First-principles data

| formula | space group | case | method | remark | result |
|---|---|---|---|---|---|
| gaseous MgCp2(PH3) | - | - | PBE0-D3(BJ) | - | coordination bond length Mg-C, central atom to ligand 2.322 angstrom; coordination bond length Mg-P, central atom to ligand 5.582 angstrom; IAO net atomic charge on the central magnesium atom 1.79 e; Bader charge of the central Mg atom 1.71 e |
| [Cu(H2NSO3)(H2O)3] species in an aqueous medium | - | roughly tetrahedral, singlet, ligand bound by 1 amide N; ligand, in any protonation state: sulfamate | B3LYP-D4/C-PCM with no outer waters | - | highest normal-mode frequency (harmonic) 3824 cm^-1 |
| pristine free-standing h-BN monolayer with one N atom on its surface | - | at the landing position | rev-vdW-DF2 on r2SCAN+rVV10 geometries | - | magnetic moment from the integrated net spin density 1 μ_B |
| coherent epitaxial W film on Pt(100) | - | - | r2SCAN+rVV10 | - | lattice mismatch strain with respect to the film's own bcc (100) (positive for a film in tension) -12.2 %; biaxial misfit strain relative to fcc (100) at equal atomic volume (tensile positive) -1.4 % |
| LuSi | Cmcm | - | LAK | not checked against measurements | ballistic conductance per unit area across the (111) plane 0.572 ×10¹⁵ S/m²; orientation-averaged ballistic conductance per unit area 0.469 ×10¹⁵ S/m² |
| 2H-WSe2 | - | Ru substitutional on W | HSE06 | - | Ru–Se nearest-neighbour bond length for charge 0 2.42 angstrom; off-center displacement of Ru (charge state 0) 0.31 angstrom; Ru–Se nearest-neighbour bond length for charge -1 2.43 angstrom; off-center displacement of Ru (charge state -1) 0.31 angstrom |
| wurtzite GaN co-doped with Zn (6.25% of cation sites) and Mo (2.08% of cation sites) | - | zero stress, single Ga44Zn3MoN48 SQS, homogeneous polarization switching via the nonpolar h-BN-like phase | r2SCAN | the same calculation in r2SCAN+rVV10 missed its lab check; real films switch at far lower fields | Ec,int from the path's maximum slope, forward direction 34.4 MV/cm; Ec,int from the path's maximum slope, backward direction 35.2 MV/cm |
| the gas-phase dissociation AlMe3(C2H4) → AlMe2(C2H4) + CH3 | - | - | PBE0-D3(BJ)//ωB97X-D3(BJ) | not checked against measurements | 0 K bond dissociation energy 2.47 eV |